Computed values

ZnGaAlO4 [Imma], (013) surface
functional: r²SCAN+rVV10
remark: may be polar
surface energy: 2.0 J/m2

BaMg2Sb2 [P-3m1]
functional: diffusion Monte Carlo on cohesion (with LDA's fixed nodes)
cohesive energy E$_{coh}$ from diffusion quantum Monte Carlo: 2.961 eV per atom

BiLa$_2$O$_2$ [I4/mmm, No. 139]
functional: the RPA on the bulk modulus (on r²SCAN's orbitals)
bulk modulus in the random-phase approximation: 67.9 GPa

AcHgPt$_4$ [F$\bar{4}$3m, No. 216], (331) facet
functional: r2SCAN meta-GGA
surface energy: 1.4 J/m2